Cs3Zn4Sb5O18 (P-62c) by r2SCAN+rVV10 -> total magnetic moment per atom 0.00 Bohr magnetons per atom
Al3NiTi2 (#63) by r²SCAN (remark: the magnetic order is undecided) -> total magnetic moment per atom 0.00 Bohr magnetons per atom